First-principles data

PBE gives MgCd3Zn2O6 [Cm, monoclinic] (+1.6% biaxial strain in the (001) plane) a ΔE vs. the undeformed cell of 2.911 meV/atom and an average in-plane normal stress (+ tensile, − compressive) of 2.008 GPa.
PBEsol gives ordered CdSe0.5Te0.5 [R3m, rhombohedral] (-1.5% biaxial strain in the (0001) plane) a ΔE vs. the undeformed cell of 3.732 meV/atom and an average in-plane normal stress (+ tensile, − compressive) of -1.182 GPa.